ScMgIn₄ in P4/mmm, #123, wavelength: 300, thickness: 10 | PBE, from the optical spectrum | Drude plasma energy ħω_p 5.44 eV
Na₂Te in Fm-3m, #225 | DFT-HSE06 | calculated Eg (direct) 2.88 eV
arsenopyrite-type RuSbTe in P2₁/c, #14 | DFT-r2SCAN | cell volume per atom 22.3 A^3/atom
NaOsO₂Cl₂ in Amm2, #38 | DFT-r2SCAN (remark: the magnetic order is undecided) | maximum local magnetic moment 0.07 μB | Js 0.02 T | absolute value of the spin polarization at EF 1 % | energy of the lowest non-ferromagnetic order relative to the ferromagnetic state 3 meV per magnetic atom
Cs₃Li₂SnAs₃ in P-62m, #189 | r2SCAN+rVV10 | total magnetic moment per atom 0.00 μ_B/atom
ScWC₂ in P6₃/mmc, #194 | DFT-PBEsol | formation energy -0.46 eV/atom
CaAg2S2 in P-3m1 | r2SCAN, of the electrons alone, at long wavelengths | index of refraction 2.540 | birefringence magnitude 0.084
K₂ZnTe₂ in Ibam, #72, temperature: 300, mass of: Te, mass: 16.0 | Boltzmann equation in r2SCAN, with Te's mass set to 16 | share of κ_lat due to interband phonon tunnelling at 300 K (r2SCAN, Boltzmann equation, mass substitution on one element) 8 % | Γ_4ph/Γ_total of heat-carrying phonons at 300 K (r2SCAN, BTE, mass of one element changed) 11 % | phonon mean free path at 50% cumulative lattice thermal conductivity at 300 K (BTE, r2SCAN, one element's mass changed) 24.5 nm